Simulation summary

BaHgSn₂Cl₈ (P1̄, #2); r²SCAN+rVV10; mean Bader charge on barium atoms: 1.64 e; mean Bader charge on mercury atoms: 0.91 e; mean Bader charge on tin atoms: 1.34 e; mean Bader charge on chlorine atoms: -0.65 e